DFT results

Formula & Symmetry & Method & net magnetization [μB/atom] \\
\hline
Ge2 Se3 & R3̄m, No. 166 & vdW-DF-cx & 0.00 \\